Computed values

Within SevenNet-l3i5 (machine-learned potential), CaZrSe2 (space group #194) is found to have a Voigt–Reuss–Hill shear modulus of 40.64 GPa, an E_VRH of 103.3 GPa, a second-order elastic constant C11 of 111.2 GPa, a second-order elastic constant C12 of 51.21 GPa, a second-order elastic constant C13 of 50.15 GPa and a second-order elastic constant C33 of 156.7 GPa.
Within rVV10, Nb2CSe2 (space group #166) is found to have a V/N of 18.0 Å³/atom.
Within HISS+SOC, Mg5S4Te (space group #160) is found to have an electron band mass of 0.27 m0.
Within DFT-r2SCAN, ZnSiS3 (space group R-3) is found to have a V/N of 18.5 Å³/atom.
Within r2SCAN+D4, CdAsO2Cl (space group P21/m) is found to have a computed energy gap of 3.08 eV.
Within DFT-HSE06, CsAuCaTe2 (space group #67) is found to have a theoretical density of 5.019 g cm⁻³, a mean nearest-neighbour (NN) spacing of 2.946 Å, a lattice constant a of 7.899 Å, a cell length b of 17.01 Å, a cell parameter along the c axis of 6.158 Å and a mean distance d_avg of the 4 nearest atoms from the Ca site of 3.106 Å.
NaScSTe (space group #9) was studied in DFT-HSE06, where its electron band mass equals 0.70 m0.
Within DFT (LDA), La3YIn2Se3S3 (space group #8) is found to have a near-Fermi-level density of states (DOS, window half-width ≈ 0.4 eV) of 0.482 states/eV per atom.